Computed values

Formula  Case  Theory  Remark  ε_vert(-1→0) − E_VBM(ZnO) [eV]  Franck-Condon relaxation energy in charge state 0 after the vertical transition from -1 [eV]  Offset ΔQ of the potential energy minima in the configuration coordinate diagram, 0/-1 [amu^½ Å]
interstitial H near the interface of amorphous Al2O3 on ZnO(11-20)  1.8 Å into the amorphous Al2O3 from interface 1, bonded to 1 O at charge +1, bonded to 1 Al at charge -1  HSE06  one site in one model; a metastable level; this method missed its lab check; includes rebonding  0.07  1.64  6.4